First-principles data

According to PBE0@PBE, the (110) face of tetragonal O₂Si (#82) (18.8-Å-thick slab) has an electron affinity (EA) of 3.55 eV. In the lab, O2Si (phase not stated) shows an electron affinity of 0.9 eV. At the r²SCAN level, the (11-20) face of rhombohedral NiS (4.7-Å-thick slab) shows a surface energy σ of 0.77 J/m2.